Calculated properties

Formula, Case, Theory, Remark, WF [eV]
Cr2PbGeI2, two-dimensional crystal, PBEsol, doubtful, 4.54
zirconium pentatelluride, two-dimensional crystal, HSE06, "doubtful: the step to a band edge, which was taken from another method's bands, may not hold here", 4.42
NbSSe, "two-dimensional crystal, -1% in-plane biaxial strain", r2SCAN, doubtful, 5.73
MoReSe4, "two-dimensional crystal, lattice fixed to that of MoReS4", LDA, -, 4.38